[RPBE//rev-vdW-DF2] deposition of solid Mo from gaseous Mo(CH₂CHCH₂)₄ and HCOOH by Mo(CH₂CHCH₂)₄ + 12 HCOOH → Mo + 24 CO + 22 H₂, with all other species gaseous (remark: this method missed its lab check, putting depositions too far uphill): reaction energy from total electronic energies = 24.10 eV, Δ_rG at 200 °C, p_i = 1 bar for every gas = -3.36 eV, Δ_rG at 300 °C, p_i = 1 bar for every gas = -7.93 eV, Δ_rG at 400 °C, p_i = 1 bar for every gas = -12.52 eV